First-principles data

compound, symmetry, case, theory, remark, result
VFe4Co, P3m1, -, r²SCAN, -, crystallographic density Dx 7.75 g/cm3; decomposition energy (negative if stable) 25 meV per atom; cohesive energy (E_coh) 4.80 eV per atom; total DOS at the Fermi energy 0.42 per eV per atom
Nb3Se2, I4/mmm, -, "r2SCAN+rVV10, quasi-harmonic to first order", -, axial thermal expansivity (1/c)(dc/dT) at room temperature from the r2SCAN meta-GGA 6.8 ppm/K
Mg2BN2Br, C2/c, -, HSE06, -, atomic volume 15.4 Å³/atom
ZrBaTe3, Pnma, -, HSE06, -, "thermal-conductivity-weighted median phonon mean free path at room temperature from HSE06 BTE calculations 11.9 nm; four-phonon scattering fraction for heat-carrying phonons at room temperature (BTE, HSE06) 8.0 %"
Co2TiGe, Fm-3m, -, "phonons alone in PBEsol, with the spins held in order, at 300 K", -, electron mean free path due to electron-phonon scattering at room temperature 6.3 nm; phonon contribution to the electrical resistivity at room temperature 42.03 micro-ohm cm
HgCd4S5, R3m, -, Boltzmann equation in r2SCAN, -, fraction of the phonon thermal conductivity carried by interband tunneling at room temperature (r2SCAN BTE) 4.63 %; r2SCAN anisotropy ratio (max/min) of the lattice thermal conductivity κL at room temperature 2.22; lattice thermal conductivity along the least conductive direction at room temperature (r2SCAN) 1.42 W m-1 K-1; mean relative phonon linewidth at room temperature (r2SCAN) 2.7 %; directionally averaged lattice thermal conductivity κL at room temperature from the r2SCAN phonon BTE 2.59 W m-1 K-1
Cu2Ba3Li5, P4/mbm, -, r²SCAN, -, shear modulus G 9 GPa; Young's modulus 23 GPa
Sr3Ga3Al, C2/m, -, r2SCAN+rVV10, -, atomic volume 27.6 Å³/atom
orthorhombic Ta2CaO6, -, (101) facet, r²SCAN, -, surface energy γ 1.11 J m-2
chalcopyrite SnZnP2, I-42d, -, "AMSET without the carriers' screening of phonons (r2SCAN's bands fitted to HSE06's, with spin-orbit coupling)", -, "Fröhlich scattering fraction for holes in the impurity-free crystal at 900 K 83 %; ratio of the maximum p-type power factor along the best axis to the worst-axis power factor at the same carrier concentration (AMSET, 900 K) 1.0; maximum p-type power factor along the best axis at 900 K from AMSET 67.7 μW/(cm K²); AMSET electrical conductivity at 900 K for a hole concentration of 10¹⁹ cm⁻³ 66 S/cm; AMSET-calculated mobility at 900 K for a hole concentration of 10¹⁹ cm⁻³ 41 cm²/Vs"
ZrBaN2, P4/nmm, -, r²SCAN, -, shear modulus G 42 GPa; Young's modulus 113 GPa
ZrCuAgTe3, C2/m, -, r2SCAN+rVV10, -, shear modulus G 22 GPa; Young's modulus 56 GPa
Cu5Sn2Te7, C2, -, r²SCAN, -, E_f -0.18 eV per atom
Sn3InMg2, Cmmm, -, r²SCAN, -, rms Fermi velocity 11.00 10⁵ m/s; plasma frequency along the a axis 7.40 eV; ωp (E ∥ b) 7.79 eV; intraband plasma frequency for c-axis polarisation 6.73 eV
Cr2Li2O7, C2/c, -, r²SCAN, -, crystallographic density Dx 2.68 g/cm3; decomposition energy (negative if stable) -8 meV per atom; cohesive energy (E_coh) 4.70 eV per atom
Mg2B, P-3m1, gap: HSE06, "Meep, on PBEsol", -, two-pitch best-focus delta of the mask 7.8 nm; dense-line contrast of the mask 95.6 %
MnNaAs, P4/nmm, -, r²SCAN, -, E_f -0.68 eV per atom
rock-salt SrO, Fm-3m, -, r2SCAN0, -, net spin moment 0.00 μ_B/atom
AgAl5S8, P-4, -, r²SCAN, -, B0 49 GPa
Ba2CN2Cl2, C2/m, (201) facet, r²SCAN, -, surface energy γ 0.32 J m-2
Ca2Si2Sb3P, C2, -, r2SCANh, -, computed smallest valence-to-conduction band separation at the same k-point 1.61 eV; computed fundamental gap including spin–orbit effects 1.12 eV; crystallographic density Dx 3.90 g/cm3; decomposition energy (negative if stable) 156 meV per atom
Pr2SeS2, P-3m1, (01-12) facet, r²SCAN, -, surface energy γ 0.56 J m-2
WLa6O12, R-3, -, r²SCAN, -, computed band gap Eg 3.59 eV
VMg2O3, I4/mmm, temperature: 300, Boltzmann equation in r2SCAN+U, -, mean phonon Γ/ω at room temperature (r2SCAN+U BTE) 0.76 %; off-diagonal share of the phonon thermal conductivity at room temperature in an r2SCAN+U BTE calculation 0.93 %
MoTa8, I4/mmm, -, "the Boltzmann equation for a metal (on r2SCAN's electron-phonon coupling, with PBEsol's spin-orbit correction)", -, "electronic mean free path ℓ at room temperature from r²SCAN, with any spin–orbit coupling correction included 3.3 nm; phonon contribution to the electrical resistivity at room temperature 22.16 micro-ohm cm; electrical resistivity of a square nanowire 8 nm wide at room temperature (r2SCAN, with any SOC correction) 19.9 micro-ohm cm; Drude momentum relaxation time of electrons at room temperature in r2SCAN, with any spin-orbit coupling correction included 5.5 fs; r2SCAN electrical resistivity anisotropy ratio (max/min, including any SOC correction) 1.87; electrical resistivity due to phonon scattering at room temperature in the direction of highest conductivity (r²SCAN plus any spin-orbit coupling correction) 15.30 micro-ohm cm"
NbCrRa2O6, P6_3/mmc, -, r2SCAN+U, -, atomic volume 14.1 Å³/atom
orthorhombic TaBiO4, -, -, HSE06, -, "κL along the highest-κL direction (BTE, HSE06, 300 K) 4.36 W m-1 K-1"
Cu2Al3, P-3m1, -, "r2SCAN, for the best-conducting or the mean polarisation", above a zero of ε1 at 1.27 eV that is too damped to count, energy of the first plasmon for the polarisation of highest conductivity or averaged over polarisations 16.37 eV
kesterite SnBeCu2S4, -, temperature: 300, r²SCAN, -, "lattice thermal conductivity along the most conductive direction at room temperature (BTE, r2SCAN) 6.69 W m-1 K-1; direction-averaged phonon thermal conductivity of the isotopically pure crystal at room temperature from the Boltzmann transport equation with r2SCAN 6.74 W m-1 K-1; fractional four-phonon contribution to the inverse lifetime of heat-carrying phonons at room temperature from Boltzmann transport theory at the r2SCAN level 13.0 %; phonon mean free path at 50% cumulative lattice thermal conductivity at room temperature (BTE, r2SCAN) 131.3 nm; a-axis lattice thermal conductivity at room temperature (r2SCAN, phonon BTE) 6.65 W m-1 K-1; component of the lattice thermal conductivity tensor along b at room temperature (DFT-r2SCAN, BTE) 6.65 W m-1 K-1"
Pt3Mo, Pmmn, (100) facet, r²SCAN, -, vacuum work function 5.31 eV
In2RaP2, P6_3/mmc, -, "G0W0@r2SCAN, with spin-orbit coupling where it matters, at 300 K", -, DOS mass of holes mdh from G0W0 quasiparticle bands 0.21 m_0
MgTi3N4, R-3m, -, "r2SCAN, from the optical spectrum", -, intraband plasma energy ħω_p 3.73 eV